First-principles data

| formula | symmetry | system | method | result |
|---|---|---|---|---|
| Bi3InTa4O16 | P2 | - | r2SCANh | volume 13 Å³/atom |
| Cs2FeO4 | Pnma | (100) surface | r2SCAN meta-GGA | surface energy 0.3 J/m2 |
| triclinic CuIn2Se3Br | P1, No. 1 | - | HSE06 hybrid DFT | calculated band gap 1.6 eV |
| hexagonal ScAgGa | P-6m2, No. 187 | - | r2SCAN meta-GGA | bulk modulus 93 GPa |
| Ca2Rh3Al5 | Ibam | (100) surface | r2SCAN meta-GGA | surface energy 1.3 J/m2 |
| tetragonal ordered Mg0.2Zn0.8Te | I-4, No. 82 | - | r2SCAN+rVV10 | mean surface energy of the equilibrium shape 0.44 J/m²; share of the equilibrium shape on its main form of face 65 %; flatness of the equilibrium shape 1; elongation of the equilibrium shape 1.01; sphericity of the equilibrium shape 0.91; formation energy of a 5 nm particle -0.517 eV per atom |
| orthorhombic BaYAgSe3 | Cmcm, No. 63 | - | r2SCAN+rVV10 | density 5.92 g/cm³; energy above competing phases -22 meV/atom; cohesive energy 4.79 eV/atom |
| Y2IrGa3 | Pmc21 | (102) surface | r2SCAN+rVV10 | surface energy 1.5 J/m2 |